When oxygen transfer from adsorbed MoO₂I to the Si-terminated (101̄1) surface of hexagonal MoSi₂ to form adsorbed MoOI is calculated with rev-vdW-DF2 (remark: this method puts whole depositions too far uphill), the reaction energy E_rxn, non-interacting separate adsorbates is -0.10 eV. We ran r2SCAN+rVV10 on the reaction Si-O + H2O → Si-OH + H-O of one molecule with one Si-O bond in normal-density amorphous SiO₂ generated by bond switching (mean of representative bonds, n = 3) (remark: this method missed its lab check on reaction energies; the glass is a bond-switching model; at some sites the attacked bond doesn't fully break) and found that its net reaction energy E_rxn (reference: molecule in vacuum and empty glass matrix, negative values favorable) is 0.40 eV. When the formation of surface-bound Al(N(CH₃)₂) and N(CH₃)₂ fragments from adsorbed Al(N(CH₃)₂)2 on the (110) face of IrAl terminated by aluminum and iridium is calculated with RPBE//rev-vdW-DF2 (remark: this method puts whole depositions too far uphill), the reaction energy E_rxn, non-interacting separate adsorbates is 0.31 eV. We ran RPBE//rev-vdW-DF2 on the reaction Ru(chd)(CO)* → Ru(chd)* + CO* on Ru(10-15) (chd: 1,3-cyclohexadiene) (remark: this method puts whole depositions too far uphill) and found that its reaction energy E_rxn, non-interacting separate adsorbates is -0.19 eV. When the reaction CH3CH(O)CHN(CH2)CH2* → CH3CHCHN(CH2)CH2* + O* on Si-terminated NiSi2(111) is calculated with RPBE//rev-vdW-DF2 (remark: not checked against measurements), the reaction energy E_rxn, non-interacting separate adsorbates is 0.03 eV. We ran RPBE//rev-vdW-DF2 on the reaction ZnCl* + H* → Zn* + HCl* on Cu(111) (remark: this method puts whole depositions too far uphill) and found that its reaction energy E_rxn, non-interacting separate adsorbates is 1.36 eV. When the reaction Cl* + H* → HCl(g) (recombinative desorption) at two bonded surface atoms (Ge-Cl and Ge-H) on Ge(110) with H termination away from the reaction site (periodic surface cell, 1.36 nm²) is calculated with RPBE//r2SCAN+rVV10 (remark: not checked against measurements), the reaction energy ΔEr to the isolated products is 1.34 eV, the surface reaction energy excluding product desorption is 1.45 eV and the E_des of the gaseous product is -0.11 eV. When CH₃NCH₂(ads) → CH₃NCH(ads) + H(ads) on RhAl(110) with mixed Al/Rh termination is calculated with optB88-vdW//rev-vdW-DF2 (remark: not checked against measurements), the reaction energy E_rxn, non-interacting separate adsorbates is -0.25 eV. We ran r2SCAN+rVV10//rev-vdW-DF2 on CH₃C(CH₃)OH* → CH₃C(CH₃)O* + H* on Rh(111) (remark: not checked against measurements; the slab's lower magnetic state isn't used) and found that its reaction energy E_rxn, non-interacting separate adsorbates is -0.36 eV. We ran rev-vdW-DF2 on C₂H₄* → CH₂CH* + H* on Mo(321) (remark: not checked against measurements) and found that its reaction energy E_rxn, non-interacting separate adsorbates is -0.48 eV. We ran rev-vdW-DF2//r2SCAN+rVV10 on the reaction [C5H7O2]* + HfCl4 → Cl* + [C5H7O2]HfCl3* at a full inhibitor layer of acetylacetone (enol) (bound by Hacac → C5H7O2* + ½ H2; 3.4 per nm²) on bare TiN(100) (1.78 nm² cell) (remark: not checked against measurements; other bonds change too) and found that its reaction energy before product desorption, relative to the separated reactants is 0.20 eV. We ran RPBE//rev-vdW-DF2 on SiH₂F* → SiHF* + H* on W(110) (remark: not checked against measurements) and found that its reaction energy E_rxn, non-interacting separate adsorbates is -0.39 eV.